trigonal InSnSe3 [P-31m, No. 162] was studied in r²SCAN+rVV10, where its pressure derivative of the band gap equals -82.7 meV/GPa, its calculated dE_g/d ln V equals 2.03 eV, its calculated direct-gap volume deformation potential aV equals -0.09 eV and its K equals 24.5 GPa.

TaWMn4 [F-43m] was studied in r²SCAN, where its ωp equals 1.88 eV, its vF,rms equals 1.41 ×10⁵ m/s and its figure of merit ρ0λ equals 22.0 ×10⁻¹⁶ Ω m².